Task: estimate the rev-vdW-DF2 result for the reaction CH3CH2CH2CH2* → CH3CH2CH2CH* + H* on Mo/Si-terminated tetragonal MoSi2(110) (remark: this method missed its lab check).
Answer: activation barrier relative to the adsorbed reactant 0.61 eV

Q: What does r2SCAN+rVV10//rev-vdW-DF2 give for Al(CH3CH(CH2)CH3)2(EtCp)* → Al(CH3CH(CH2)CH3)2* + EtCp* on the Al-terminated (10-11) surface of Ni2Al3 (remark: the same calculation in rev-vdW-DF2 missed its lab check; an adsorbate's ring lies on the surface, and has nearly left its metal)?
A: The activation barrier relative to the adsorbed reactant is 0.22 eV.

Task: estimate the rev-vdW-DF2 result for the reaction Al(MeCp)I2* → Al(MeCp)I* + I* on Al-terminated D023-ZrAl3(110) (remark: this method missed its lab check).
Answer: activation barrier relative to the adsorbed reactant 0.12 eV and TS energy vs. gas-phase reactant -2.39 eV

Task: estimate the rev-vdW-DF2 result for the dissociation of adsorbed CH2CH(CH2)O into adsorbed CH2CHCH2 and O on Pt(111) (remark: this method missed its lab check).
Answer: activation barrier relative to the adsorbed reactant 1.12 eV

Q: What does r2SCAN+rVV10//rev-vdW-DF2 give for the dissociation of adsorbed SiH3CH3 into adsorbed SiH2CH3 and H on CO-precovered Ni/Si-terminated NiSi(111) (8.6 CO/nm²) (slab area 1.16 × 10⁻¹⁴ cm² per cell) (remark: the same calculation in rev-vdW-DF2 missed its lab check on clean surfaces' barriers; the surface itself rearranges)?
A: The activation barrier relative to the adsorbed reactant is 0.95 eV, the TS energy vs. gas-phase reactant is 0.59 eV and the change in apparent activation energy relative to the clean surface, both measured from the gas phase is 0.89 eV.

Q: What does optB88-vdW//rev-vdW-DF2 give for the reaction Ti(CH3)Cl* → TiCl* + CH3* on Si/Ti-terminated Ti5Si3(0001) (remark: the same calculation in rev-vdW-DF2 missed its lab check; the program warned about an electronic state)?
A: The activation barrier relative to the adsorbed reactant is 0.59 eV.

Q: What does RPBE//rev-vdW-DF2 give for the reaction SiH3CH3* → SiH2CH3* + H* on Si-terminated TaSi2(10-12) precovered with 15.7 F per nm² (1.53 nm² cell) (remark: the surface itself rearranges; the layer rearranges into a lower form than its reference; the layer has a lower arrangement that the search missed; counts from the reactant's rearranged layer; the search may have missed a lower arrangement of the layer; may include a further rebuilding of the surface; the reactant is unbound in this method, so this means little)?
A: The activation barrier relative to the adsorbed reactant is 0.59 eV.

Q: What does rev-vdW-DF2 give for SiH2I2(a) → SiHI2(a) + H(a) on Si-terminated NbSi2(10-12) predosed to a coverage of 16.3 F atoms/nm² (slab area 1.53 × 10⁻¹⁴ cm² per cell) (remark: this method missed its lab check on clean surfaces' barriers; the surface itself rearranges; it may split as it lands; the layer has a lower arrangement that the search missed; the layer rearranges into a higher form than its reference, and a lower one may exist; may include a further rebuilding of the surface; only an estimate, as no saddle converged)?
A: The activation barrier relative to the adsorbed reactant is 2.13 eV.